Simulation summary

LDA gives Fe<sub>2</sub>Pd<sub>3</sub>Pt<sub>3</sub> (No. 69) (remark: not the ground state) a Debye characteristic temperature from elastic data of 347.2 K.

r2SCAN predicts that Fe<sub>4</sub>Si<sub>3</sub>Ge (No. 229) has a Debye characteristic temperature from elastic data of 576.2 K.

PBEsol predicts that TiAgZnIn (No. 99) has a Debye characteristic temperature from elastic data of 299.5 K.

PBEsol gives Au<sub>6</sub>InSb (No. 187) a Debye characteristic temperature from elastic data of 106.3 K.